First-principles data

dielectric-dependent PBE0 predicts that a-Zr$_{0.8}$Nb$_{0.2}$O$_{2.1}$/4H-SiC (remark: a learned potential made the glass) has a calculated insulator band gap of 5.273 eV.
dielectric-dependent PBE0 gives a-BaO/GaN (remark: a learned potential made the glass) a calculated insulator band gap of 3.696 eV.
dielectric-dependent PBE0 predicts that a-Si$_{0.8}$La$_{0.2}$O$_{1.9}$/4H-SiC (remark: a learned potential made the glass) has a calculated insulator band gap of 8.170 eV.
dielectric-dependent PBE0 gives a-Al$_{0.7}$B$_{0.3}$O$_{1.29}$N$_{0.14}$/GaN (remark: a learned potential made the glass) a calculated insulator band gap of 7.322 eV.
dielectric-dependent PBE0 predicts that a-Mg$_{0.7}$Hf$_{0.3}$O$_{0.95}$N$_{0.24}$/Si (remark: a learned potential made the glass; this method failed its lab check) has a calculated insulator band gap of 4.646 eV.
dielectric-dependent PBE0 gives a-P$_{0.5}$Si$_{0.5}$O$_{1.37}$N$_{0.59}$/GaN (remark: a learned potential made the glass) a calculated insulator band gap of 7.100 eV.
dielectric-dependent PBE0 predicts that amorphous Ti2Y2O7 on Ge (remark: a learned potential made the glass; this method failed its lab check) has a calculated insulator band gap of 5.221 eV.
dielectric-dependent PBE0 gives a-Ca$_{0.7}$Be$_{0.3}$O/GaN (remark: a learned potential made the glass) a calculated insulator band gap of 5.423 eV.
dielectric-dependent PBE0 predicts that a-MgO$_{0.61}$N$_{0.26}$/GaN (remark: a learned potential made the glass) has a calculated insulator band gap of 3.254 eV.
dielectric-dependent PBE0 predicts that amorphous B1O1.29N0.14 on 4H-SiC (remark: a learned potential made the glass) has a calculated insulator band gap of 9.323 eV.
dielectric-dependent PBE0 gives a-AlO$_{1.09}$N$_{0.27}$/Si (remark: a learned potential made the glass; this method failed its lab check) a calculated insulator band gap of 5.922 eV.
dielectric-dependent PBE0 predicts that a-Al$_{2}$Hf$_{2}$O$_{7}$/AlGaAs$_{2}$ (remark: a learned potential made the glass; this method failed its lab check) has a calculated insulator band gap of 6.642 eV.